First-principles data

An O atom (neighbours Ga at 1.84 Å (which has 4 O), Ga at 1.85 Å (4 O), In at 2.16 Å (5 O); 2.94 Å from the defect) at an O vacancy (charge 0; the missing O was bonded to 2 Ga and 1 Zn; nearest metals Zn at 1.4 Å, Ga at 1.7 Å, Ga at 2.8 Å, Ga at 3.6 Å and In at 3.7 Å) in amorphous InGaZnO4 with a low mass density of 5.24 g cm⁻³ (1 eV broadening, energy scale calibrated to ZnO's measured peak) was studied in r2SCAN with a full core hole (remark: such values missed their lab check; a learned potential made the glass), where its oxygen K-edge XAS onset (0.25 Mb cross-section threshold) equals 532.31 eV, its center of gravity of the O K-edge absorption from 528 to 548 eV equals 538.60 eV, its energy of the 1st of 2 peaks in the oxygen K-edge X-ray absorption spectrum equals 533.9 eV and its O K-edge NEXAFS peak energy (2nd peak out of 2) equals 535.5 eV.